Formula & Space group & System & Functional & Remark & Result \\
\hline
tetragonal Fe4NiAl5 & P4/mmm & point defect Pt_Ni, 1 out of 4 & GGA-PBEsol & - & substitution energy -0.6 eV \\
Al6As5Sb & P3m1 & neutral As vacancy (site 2 of 5), 48-atom cell, from the pure elements & r2SCAN meta-GGA & - & formation energy 4.3 eV \\
trigonal LaH2I & P-3m1 & nanosheet, 2-layer-thick film & N12-SX & - & calculated band gap 3.0 eV \\
2H-silver nickel oxide & P63/mmc & - & PBEsol+DMFT & - & largest lasting moment of a d shell in the paramagnet 1.089 μB; largest instantaneous moment of a d shell 1.543 μB \\
trigonal TiSi2C3 & P3m1 & (11-20) facet, 7.8 Å thick layer & r2SCAN meta-GGA & - & surface energy 2.4 J/m2 \\
orthorhombic Zr2NbTi3Ge2Si & Amm2 & - & r2SCAN meta-GGA & - & formation energy -0.8 eV/atom \\
tetragonal ordered Cs0.5Rb0.5BrF & I4mm & - & MS1 & - & electron effective mass 1.41 m_e \\
orthorhombic Zr3CN & Imm2 & - & r2SCAN meta-GGA & - & transverse speed of sound in a polycrystal 4.252 km/s; elastic Debye temperature 565.4 K \\
tetragonal Ni9ZnSb2 & P4/mmm & point defect Sn_Zn, 1 out of 4 & N12 & doubtful: it includes the strain energy of another functional's geometry & substitution energy -0.7 eV \\
tetragonal ZrVAg & P4/nmm & - & r2SCAN+SOC & - & density of states within about 0.4 eV of the Fermi level 0.866 states/eV per atom \\
monoclinic RhGaSe3 & P21/m & - & rVV10 & - & bulk modulus 29 GPa \\
tetragonal IrCo4 & I4/m & (110) facet, 7.9 Å thick layer & r2SCAN meta-GGA & - & surface energy 2.5 J/m2 \\
rhombohedral YCuF6 & R-3 & point defect Cd_Cu, 1 out of 4 & PET-OMat-S (machine-learned potential) & - & substitution energy -0.4 eV \\
tetragonal BaSr2Zn & P4/mmm & - & MACE-MPA-0 (machine-learned potential) & - & bulk modulus 18 GPa \\
Hf2PtS3Se3 & - & P substituting for Se (site 1 of 3) in a sheet, 1 in 9 & GGA-PBEsol & doubtful & work function 5.6 eV \\
HfTiMoNi & P4mm & - & r2SCAN meta-GGA & - & lattice constant a 3.197 Å; lattice constant c 6.188 Å \\